First-principles data

gaseous (CH3)2NNH2, partial pressure 10 Pa in 100 Pa of N2 by unimolecular rate theory on CCSD(T)//PBE0-D3(BJ) (remark: the same calculation in ωB97M-V missed its lab check on main-group rates) -> log k upper limit (base 10, k in s⁻¹) for total one-step unimolecular decomposition at 100 °C -16.8, log k upper limit (base 10, k in s⁻¹) for total one-step unimolecular decomposition at 200 °C -9.4, log k upper limit (base 10, k in s⁻¹) for total one-step unimolecular decomposition at 300 °C -4.7, log k upper limit (base 10, k in s⁻¹) for total one-step unimolecular decomposition at 400 °C -1.6, conservative (lower-bound) decomposition temperature, total one-step unimolecular rate of 0.01 s⁻¹ 385 °C
a-HfO2 with an OH site density of 6.7 sites/nm², reaction Ru(tmm)(CO)3 → Ru(tmm)(CO)2* + CO (Ru(tmm)(CO)3 = tricarbonyl(trimethylenemethane)ruthenium) at a full inhibitor layer of acetic acid (bound by AcOH + OH* → C2H3O2* + H2O; 6.7 per nm²), less one molecule per cell,, cell footprint 1.19 nm² by optB88-vdW//r2SCAN+rVV10 (remark: not checked against measurements; a surface atom is drawn up, over an unknown barrier; from a constrained structure, not a true saddle; one patch of a glass that a learned potential made) -> transition-state energy relative to the separated reactants 3.92 eV, activation barrier relative to the adsorbed state 4.62 eV, inhibitor-induced shift in transition-state energy (inhibited minus uninhibited surface, each at its best site) 3.35 eV
gas-phase electron–BH2(CO) collision process yielding the BH(CO)⁺ fragment ion, a neutral H atom and 2 free electrons by ωB97M-V//ωB97X-D3(BJ) (remark: not checked against measurements) -> thermodynamic threshold (T = 0 K) 13.03 eV
a-InGaZnO (In:Ga:Zn = 1:1:4), H that isn't a hydroxyl's at interstitial H (charge 0; with a neutral H atom or a hole on O) by r2SCAN (remark: a learned potential made the glass; such forms are almost never the stable ones; most sites ionize in HSE06) -> ¹H isotropic hyperfine coupling a_iso averaged over 8 sites 671 MHz, A_iso(¹H) (min. of 8 sites) 405 MHz, maximum isotropic ¹H hyperfine coupling constant over 8 sites 981 MHz, ¹H isotropic hyperfine coupling (A_iso) scatter (1σ, N = 8 sites) 200 MHz
bilayer of α-In2Se3-type Ga2S3 (fourfold side down) on α-In2Se3-type Ga2S3 (fourfold side up) midway between AcBbA BaAcB and AcBbA CbBaC stacking, site letters run upward through the stack, cations lowercase and anions uppercase by rev-vdW-DF2 (remark: not checked against measurements; sensitive to the choice of valence shells) -> energy relative to AcBbA BaAcB stacking 12.81 meV per unit cell, perpendicular distance between facing atomic planes of neighbouring layers 3.250 angstrom
intermediate formed when H2 oxidatively adds to Ru(C6H6) in the gas phase to afford RuH2(C6H6), 2S + 1 = 3, old and new bonds coexisting by PW6B95-D3(BJ)//ωB97X-D3(BJ) (ωB97X-V for some structures) (remark: not checked against measurements) -> H − H(separated reactants) at 298 K -70.7 kJ mol⁻¹
La5Ni2Al3 in Cmcm, r2SCAN structure, axes b < c < a by r2SCAN + spin-orbit coupling + Boltzmann transport with a constant mean free path (remark: not checked against measurements) -> transverse orbital magnetoresistance ratio averaged over three axes for field times mean free path of 100 T nm 4.1 %, transverse orbital magnetoresistance ratio averaged over three axes for field times mean free path of 1000 T nm 81 %, orbital Δρ∥/ρ0 averaged over three axes at Bℓ = 100 T·nm 1.8 %, orbital Δρ∥/ρ0 averaged over three axes at Bℓ = 1000 T·nm 31 %
gas-phase dissociative ionization e⁻ + BH2(NEtMe) → BH(NEtMe) + H⁺ + 2 e⁻ by B2GP-PLYP-D3(BJ)//ωB97X-D3(BJ) (remark: not checked against measurements) -> thermodynamic threshold (T = 0 K) 18.03 eV
a-InGaZnO (In:Ga:Zn = 4:1:1), Ga atom (bonded to 4 O; 2.53 Å from the defect) at an O vacancy holding two H (charge +2; as one H on metal and a hydroxyl; the missing O was bonded to 3 In and 1 Ga; nearest metals In at 2.2 Å, In at 2.2 Å, In at 2.3 Å, Ga at 2.4 Å and In at 3.1 Å) by LAK on r2SCAN geometries (remark: such values missed their lab check; a learned potential made the glass) -> ⁷¹Ga NMR quadrupolar coupling parameter C_Q 18.3 MHz
carbon–rhodium neutral-atom pair in isolation, lowest-energy state found, zero impact parameter, as a function of c.m. collision energy by scalar-relativistic MP2 (remark: not checked against measurements; far from CCSD(T), as second order isn't enough) -> r_min(E = 1 eV) 1.203 angstrom
t-Hf0.5Zr0.5O2:Y (P42/nmc) with 6.25% Y on the cation sublattice and 1.56% charge-compensating V_O on the O sublattice, polar-phase (111) in-plane lattice, ε∥ = -1%, this phase in its lowest-energy epitaxial orientation, single quasirandom Hf15Zr15Y2O63 supercell by LDA (remark: the same calculation in r2SCAN+rVV10 missed its lab check) -> relative energy (polar Pca2_1 film = 0) -1.1 meV per formula unit
the reaction NH3* + I* → NH2* + HI* on N-terminated ε-TaN(10-11) by harmonic transition-state theory on RPBE//rev-vdW-DF2 -> log10 of the forward reaction rate per site in s⁻¹ at unit coverages and 200 °C -11.2, log10 of the forward reaction rate per site in s⁻¹ at unit coverages and 300 °C -7.1, log10 of the forward reaction rate per site in s⁻¹ at unit coverages and 400 °C -4.2, log10 of the site-normalized backward rate constant in s⁻¹ at unit coverages, 300 °C 4.4